DFT results

layered hexagonal aluminum nitride, (11-20) surface, 9.9 Å film
functional: r²SCAN+D3(BJ)
ionization energy: 4.81 eV
measured: AlN (P63mc): ionisation energy 9.5 eV (air-exposed epitaxial film, unchanged after sputter and anneal, synchrotron ARUPS)

IInTe, atomically thin sheet
functional: PW91
ionization energy: 6.21 eV